Calculated properties

* α-chromium: DFT (PBE) (remark: doubtful) lattice constant a 2.846 Å, density 7.492 g/cm³, mean distance to the nearest neighbour 2.465 Å, shortest distance between two atoms 2.465 Å [expt.: a = 2.884 Å (bcc, 298 K), density = 7.2 g/cm³ (bcc)]
* La2OS2 (Pnma): DFT (PBEsol) lattice constant a 15.60 Å, lattice constant b 4.051 Å, lattice constant c 7.036 Å, density 5.348 g/cm³, mean distance to the nearest neighbour 2.552 Å, mean distance from S to its 3 nearest neighbours 2.881 Å